Computed values

Mg migration by the vacancy mechanism in rutile MgF2 (P42/mnm) (charge: 2, path: the easiest) was studied in HSE06 on a learned potential's paths, where its activation barrier for hopping equals 1.07 eV.
Sr$_{Ag}$ in triclinic GaZn$_3$AgS$_5$ (P1) (site 1a at 0 0 0, in the growth that favours it most) was studied in r2SCAN with HSE06 band edges (remark: further charges may be stable), where its E$_{form}$ (E$_F$ at midgap) equals 1.52 eV.
Within HSE06, C on O's site next to Ti on In's site in bixbyite In2O3 (Ia-3) (remark: the host may rearrange around C_O–Ti_In(+5); C_O–Ti_In(+5) may not be converged) is found to have a metastable (+6/+5) CTL above the VBM of 0.62 eV, a metastable (+6/+5) CTL below the CBM of 1.98 eV, a metastable (+5/+4) CTL above the VBM of 2.11 eV and a metastable (+5/+4) CTL below the CBM of 0.49 eV.
Within r2SCAN with HSE06 band edges, V$_{Lu}$ in triclinic GaLu$_5$S$_9$ (P$\bar{1}$) (site 2i at 0.25 0.49 0.01) (remark: further charges may be stable) is found to have an unpaired electron number in the q = +1 state of 0.00, an unpaired electron number in the q = -2 state of 1 and an unpaired electron number in the q = -3 state of 0.00.
Within r2SCAN+rVV10 with HSE06 band edges, F on Te's site in sulvanite Cu3NbTe4 (P-43m) (remark: further charges may be stable) is found to have a (+1/0) CTL above the VBM of 1.23 eV and a (+1/0) CTL below the CBM of 0.30 eV.
the (10$\bar{1}$1) hexagonal CuSrP surface (P6$_3$/mmc) (terminated by Cu over P) was studied in r2SCAN, where its WF equals 3.9 eV.
N$_{O}$ in monoclinic AgBO$_2$ (Cc) (site 4a at 0.08 0.04 0.29) was studied in r2SCAN with HSE06 band edges (remark: further charges may be stable), where its unpaired electron number in the q = 0 state equals 1 and its unpaired electron number in the q = -1 state equals 0.00.
Within r2SCAN+rVV10, monoclinic AgC$_5$O$_3$NH$_4$S (C2) is found to have a ΔE$_f$ of -0.3 eV/atom.